Calculated properties

Q: What does LDA give for CaPbSn₂F₄I₄ in P4mm (m/n superlattice, m = 1, n = 1)?
A: The electron effective mass m* is 0.36 m₀.